- Bi3SbS2Se2Te2 (Pm): PET-OMat-S (machine-learned potential) (remark: doubtful: it includes the strain energy of another functional's geometry) mixing energy relative to Sb$_{2}$SSeTe and Bi$_{2}$SSeTe in the P21/m structure 3.389 meV/atom